1. Ag3Ge5As4P2 in I-42m, (103) slab: r2SCAN (remark: perhaps lowered by a distortion) E_surf 0.8 J m⁻²
2. Nd7ThRu8O24 in Pmm2: r2SCAN volumetric mass density 8.43 g/cc, energy relative to the most stable decomposition products 95 meV/atom, N(EF) 0.10 per eV per atom
3. NiCu5Al4 in R-3m, neutral copper monovacancy, Cu-rich: r2SCAN energy of formation 0.3 eV
4. Zr2Mn2FeAl in Cmcm: r2SCAN heat of formation -0.3 eV atom⁻¹